Computed values

| formula | space group | system | measured | theory | remark | result |
|---|---|---|---|---|---|---|
| Li<sub>2</sub>Mg<sub>6</sub>NiCu<sub>6</sub>Sn<sub>7</sub> | R3, No. 146 | - | - | r²SCAN | - | formation energy -0.22 eV per atom |
| SrPbW<sub>2</sub>O<sub>8</sub> | I-4, No. 82 | - | - | HSE | - | calculated energy gap 4.82 eV |
| Sr<sub>2</sub>CaPtAsTe<sub>2</sub> | P6<sub>3</sub>/mmc, No. 194 | neutral point defect V<sub>Ca</sub> | - | r²SCAN | - | change in total supercell magnetisation on introducing a vacancy 0.00 μB |
| Bi<sub>2</sub>OF<sub>4</sub> | Cmcm, No. 63 | (010) facet | - | r2SCAN+rVV10 | the crystal distorts in a learned potential | ionisation energy I at the semilocal level 8.27 eV; electron affinity (semilocal DFT) 5.42 eV |
| NaCa<sub>2</sub>Mn<sub>2</sub>V<sub>3</sub>O<sub>12</sub> | I4<sub>1</sub>/acd, No. 142 | - | - | r2SCAN+U | - | formation energy -2.67 eV per atom |
| ScZrN2 | R-3m | - | - | r²SCAN | - | min. plasma freq. over all directions 6.30 eV; ħω_p (largest principal component) 6.53 eV; a-axis plasma energy ħω_p 6.53 eV; ω<sub>p</sub> (E ∥ b) 6.53 eV; c-axis plasma energy ħω_p 6.30 eV; v<sub>F</sub> (rms) 8.79 10⁵ m/s |
| RhZr24O47 | P1 | - | - | GGA-PBEsol | - | mean atomic volume 11.7 Å³ per atom |
| ZnZr(PO<sub>4</sub>)<sub>2</sub> | I-4m2, No. 119 | - | - | r²SCAN | - | magnetic moment per atom 0.00 μB per atom |
| LuSrBaH7 | #15 | - | - | HSE | - | calculated energy gap 2.97 eV |
| Zn<sub>3</sub>Sc<sub>2</sub>N<sub>4</sub> | P6<sub>3</sub>/mmc, No. 194 | - | - | r²SCAN | - | density 5.54 g/cm³; E<sub>compound</sub> − E<sub>competing</sub> phases 7 meV per atom; E<sub>coh</sub> per atom 4.49 eV per atom |
| SrZn<sub>4</sub>Se<sub>5</sub> | P2<sub>1</sub>3, No. 198 | - | - | r2SCAN+rVV10 | - | density 5.21 g/cm³; E<sub>compound</sub> − E<sub>competing</sub> phases 76 meV per atom; E<sub>coh</sub> per atom 3.28 eV per atom |
| Ag2Nb3Se6 | Pbcn | - | - | r²SCAN | - | shear modulus μ 27 GPa; elastic modulus 71 GPa |
| Hf<sub>2</sub>SeS<sub>3</sub> | P-3m1, No. 164 | - | - | r2SCAN+rVV10 | - | formation energy -1.75 eV per atom |
| Ca2DyTaO6 | R3 | - | - | r2SCAN, of the electrons alone, at long wavelengths | - | optical anisotropy Δn 0.088; index of refraction 1.944 |
| Nb2F5 | Im-3m | - | - | r²SCAN | - | largest site-resolved magnetic moment 0.06 μB |
| Sr<sub>2</sub>IrO<sub>4</sub> | P-62m, No. 189 | - | Sr2IrO4 (I41/acd): ordered moment 0.3 μB (for Ir); Sr2IrO4 (K2NiF4 type): saturation moment per atom 0.02 μB (in a saturating field, weak ferromagnetism of canted antiferromagnet, isothermal magnetisation) | r²SCAN | the magnetic order is undecided | largest site-resolved magnetic moment 0.45 μB; saturation magnetisation μ_0M_s 0.04 T; min(E<sub>non</sub>-FM) − E<sub>FM</sub> -1 meV per magnetic atom |